Calculations on a substitutionally disordered alloy of InGaSe (62.5% In) (space group #194) with HSE06 yield a theoretical band gap with spin-orbit coupling of 1.38 eV and a theoretical gap bowing of 0.25 eV. Calculations on a (100)-oriented FeBi3O6 surface (space group #36) (top layer Bi, then O, from the bulk band edges) with r2SCAN+U yield an ionization energy of 5.21 eV. Calculations on Ge on Zr's site next to interstitial F in monoclinic ZrO2 (space group P21/c) with HSE06 (remark: Ge_Zr–F_i(+2) can rearrange into a lower defect; Ge_Zr–F_i can rearrange into a lower defect; the host may rearrange around Ge_Zr–F_i(+2)) yield a transition level above valence band (+2/0) of 0.33 eV and a transition level below conduction band (+2/0) of 4.88 eV. With r2SCAN with HSE06 band edges, we obtain for Si vacancy in 2H-SiC (space group P63mc) an emission width at 300 K (electron capture at charge +2) of 0.41 eV. Calculations on interstitial H in PdSe2 (space group P21/c) (in the growth that favours it most) with r2SCAN+rVV10 with HSE06 band edges (remark: further charges may be stable) yield a formation energy with Fermi level at valence band top (charge +1) of 0.93 eV, a formation energy with Fermi level at valence band top (charge 0) of 1.59 eV and a formation energy with Fermi level at valence band top (charge -1) of 2.25 eV. With r2SCAN with HSE06 band edges, we obtain for beryllium at the boron position (Be_B) in Sr6CaZrB6O18 (space group #148) (under the most favorable growth conditions for the defect) a formation energy with Fermi level in mid gap of 0.78 eV. Calculations on Sr2CuB2O6 (space group #14) with r²SCAN yield a theoretical least direct gap of 2.30 eV. Calculations on lanthanum at the calcium position (La_Ca) in Li4CaB2O6 (space group #58) with r2SCAN with HSE06 band edges (remark: further charges may be stable) yield a transition level above valence band (+1/-1) of 5.73 eV and a transition level below conduction band (+1/-1) of 0.95 eV. With HSE06, we obtain for titanium at the lanthanum position (Ti_La) in LaHPo (space group #187) a transition level above valence band (+1/0) of 1.07 eV, a transition level below conduction band (+1/0) of 1.16 eV, a transition level above valence band (0/-1) of 1.60 eV and a transition level below conduction band (0/-1) of 0.63 eV. Calculations on a (101)-oriented BeCu2GeS4 surface (space group #121) (top layer a half layer of Be, then S, from the bulk band edges) with HSE06 yield an ionization energy of 6.20 eV. With r2SCAN with HSE06 band edges, we obtain for niobium at the silicon position (Nb_Si) in BeSiAsP (space group #9) a transition level above valence band (+1/0) of 0.46 eV, a transition level below conduction band (+1/0) of 1.25 eV, a transition level above valence band (0/-1) of 1.26 eV and a transition level below conduction band (0/-1) of 0.45 eV. With r2SCAN+rVV10, we obtain for the (001) surface of Pr2USe5 (space group Pnma) (ending in Se over 3 Se) (remark: 4f levels left out) a tensile surface stress averaged over directions of 1.4 N/m. Calculations on Nb on Cu's site in sulvanite Cu3NbS4 (space group P-43m) (in the growth that favours it most) with r2SCAN with HSE06 band edges yield a formation energy with Fermi level in mid gap of 3.25 eV. With HSE06, we obtain for the (101) surface of BaHfN2 (space group P4/nmm) (ending in Ba over N, from the bulk band edges) an ionization energy of 2.96 eV. With r2SCAN with HSE06 band edges, we obtain for Mg on Si's site in clinoenstatite (MgSiO3) (space group P21/c) (site 4e at 0.05 0.16 0.82) a zero phonon line (electron capture at charge -1) of 3.78 eV, a relaxation energy (electron capture at charge -1) of 1.25 eV, a mean phonon energy (electron capture at charge -1) of 70 meV, a lower bound on the Huang Rhys factor (electron capture at charge -1) of 18.0, a classical barrier to nonradiative capture (electron capture at charge -1) of 1.28 eV and an emission peak if radiative (electron capture at charge -1) of 2.53 eV. With r2SCAN with HSE06 band edges, we obtain for a vacancy on the silver sublattice (V_Ag) in AlGaAg2S4 (space group #82) (2c site (0, 0.5, 0.25)) (remark: further charges may be stable) a transition level above valence band (0/-1) of 0.32 eV and a transition level below conduction band (0/-1) of 2.39 eV.